Compound & Symmetry & Method & Shear modulus [GPa] & Young's modulus [GPa] & Poisson ratio & Density [g/cm³] & Hydrostatic bulk modulus [GPa] & Universal anisotropy index \\
\hline
TiCoPr₂O₆ & P2₁/c, no. 14 & r²SCAN+U & 75.0 & 196 & 0.31 & 6.58 & 170 & 0.23 \\